DFT results

| crystal | symmetry | case | theory | remark | result |
|---|---|---|---|---|---|
| Y2CTe | R-3m | - | Meep, on r²SCAN | - | wire-grid extinction ratio at 193 nm 26.0 dB; wire-grid transmittance at 193 nm 29 % |
| tetragonal FeIr₄Al₅ | P4/mmm | - | Meep, on r²SCAN | - | wire-grid extinction ratio at 193 nm 37.6 dB; wire-grid transmittance at 193 nm 26 % |
| orthorhombic Dy₁₁Ni₄In₉ | Cmmm | - | Meep, on r²SCAN | - | wire-grid extinction ratio at 193 nm 13.1 dB; wire-grid transmittance at 193 nm 27 % |
| orthorhombic La₇Sn₃N₂ | Cmmm | - | Meep, on r²SCAN | - | wire-grid extinction ratio at 193 nm 11.2 dB; wire-grid transmittance at 193 nm 26 % |
| zircon-type GdVO₄ | - | gap: HSE06, wavelength: 193, period: 100, width: 30, height: 150 | an index that was given by hand | with an index that was given by hand | wire-grid extinction ratio at 193 nm 29.4 dB; wire-grid transmittance at 193 nm 31 %; film's refractive index n at 193 nm 2.10; film's extinction coefficient k at 193 nm 0.95 |
| zincochromite (ZnCr₂O₄) | - | gap: G0W0, wavelength: 193, period: 100, width: 30, height: 150 | Meep, on r²SCAN with the gap of VASP's G₀W₀@r²SCAN | - | wire-grid extinction ratio at 193 nm 18.8 dB; wire-grid transmittance at 193 nm 20 % |
| trigonal NdMg₅Bi₄ | P3̄m1 | gap: HSE06, wavelength: 193, period: 100, width: 30, height: 150 | an index that was given by hand | with an index that was given by hand | wire-grid extinction ratio at 193 nm 5.2 dB; wire-grid transmittance at 193 nm 27 %; film's refractive index n at 193 nm 0.48; film's extinction coefficient k at 193 nm 2.04 |
| hexagonal Y₁₀Sn₃Te₃ | P6̄2m | - | Meep, on r²SCAN | - | wire-grid extinction ratio at 193 nm 19.9 dB; wire-grid transmittance at 193 nm 30 % |
| hexagonal SrNi₂Ge | P6₃/mmc | - | Meep, on r²SCAN | - | wire-grid extinction ratio at 193 nm 21.1 dB; wire-grid transmittance at 193 nm 27 % |
| MnPd2Cu5 | Pbam | - | Meep, on r²SCAN | - | wire-grid extinction ratio at 193 nm 11.3 dB; wire-grid transmittance at 193 nm 24 % |
| rhombohedral AlGeTe | R3̄m | - | Meep, on r²SCAN with the gap of HSE06 | - | wire-grid extinction ratio at 193 nm 18.3 dB; wire-grid transmittance at 193 nm 35 % |
| μ-Nb6Fe7 | R-3m | - | Meep, on r²SCAN | - | wire-grid extinction ratio at 193 nm 14.3 dB; wire-grid transmittance at 193 nm 32 % |
| orthorhombic Mg₃MoN₄ | Pmn2₁ | gap: G0W0, wavelength: 193, period: 100, width: 30, height: 150 | Meep, on r²SCAN with the gap of G₀W₀@r²SCAN | - | wire-grid extinction ratio at 193 nm 32.9 dB; wire-grid transmittance at 193 nm 24 % |
| BiSc3Te2 | R-3m | - | Meep, on r²SCAN+rVV10 | - | wire-grid extinction ratio at 193 nm 22.0 dB; wire-grid transmittance at 193 nm 29 % |
| monoclinic Cd₂InBi₅ | Cm | - | Meep, on r²SCAN+rVV10 | - | wire-grid extinction ratio at 193 nm 4.5 dB; wire-grid transmittance at 193 nm 27 % |
| trigonal Sc₄V₂O₉ | P3̄c1 | - | Meep, on r²SCAN+U with the gap of HSE06 | - | wire-grid extinction ratio at 193 nm 7.9 dB; wire-grid transmittance at 193 nm 52 % |